1. RbMnO2 [P-1]: r2SCAN meta-GGA site magnetic moment (max.) 3.11 μ_B, net magnetization 0.00 T, energy by which FM order is favored over the best competing order -83 meV per magnetic atom
2. KAg7(P2O7)4 [C2]: r2SCAN meta-GGA site magnetic moment (max.) 0.45 μ_B, net magnetization 0.00 T
3. La8SnBi5 [I-4]: r2SCAN meta-GGA site magnetic moment (max.) 0.27 μ_B, net magnetization 0.11 T, abs((N_↑ − N_↓)/(N_↑ + N_↓)) at E_F 53 %, energy by which FM order is favored over the best competing order 13 meV per magnetic atom
4. Y7Al24TiO48 [C2]: r2SCAN meta-GGA (remark: the magnetic order is undecided) site magnetic moment (max.) 0.73 μ_B, net magnetization 0.01 T, energy by which FM order is favored over the best competing order 0.0 meV per magnetic atom
5. BaNd2NiO5 [Immm]: HSE06 hybrid DFT (remark: 4f moments left out) site magnetic moment (max.) 1.64 μ_B, net magnetization 0.00 T, energy by which FM order is favored over the best competing order -51 meV per magnetic atom
6. Gd2HfB4 [C2/m]: r2SCAN meta-GGA site magnetic moment (max.) 7.09 μ_B, net magnetization 0.00 T, abs((N_↑ − N_↓)/(N_↑ + N_↓)) at E_F 0.00 %, energy by which FM order is favored over the best competing order -13 meV per magnetic atom
7. Mg15TiSi8O32 [R-3m]: r2SCAN0 (remark: the magnetic order is undecided) site magnetic moment (max.) 1.29 μ_B, net magnetization 0.04 T
8. Cs4IrO4 [C2/m]: r2SCAN+rVV10 (remark: the magnetic order is undecided) site magnetic moment (max.) 1.17 μ_B, net magnetization 0.00 T, energy by which FM order is favored over the best competing order -5 meV per magnetic atom
9. HfFe4P2 [P4_2/mnm]: r2SCAN meta-GGA site magnetic moment (max.) 2.42 μ_B, net magnetization 1.21 T, abs((N_↑ − N_↓)/(N_↑ + N_↓)) at E_F 44 %, energy by which FM order is favored over the best competing order 40 meV per magnetic atom
10. gamma′-Ni3Ga: r2SCAN meta-GGA site magnetic moment (max.) 0.38 μ_B, net magnetization 0.25 T, abs((N_↑ − N_↓)/(N_↑ + N_↓)) at E_F 59 %, energy by which FM order is favored over the best competing order 30 meV per magnetic atom; vs measured: Ni3Ga (Pm-3m): saturation moment per atom = 0.122 μB (doped with 1 at.% Fe; printed per Fe atom, magnetization)
11. Cr5O12 [Pbcn]: r2SCAN+U site magnetic moment (max.) 2.33 μ_B, net magnetization 0.00 T, energy by which FM order is favored over the best competing order -12 meV per magnetic atom
12. V15SbP64 [C2]: r2SCAN meta-GGA site magnetic moment (max.) 1.72 μ_B, net magnetization 0.00 T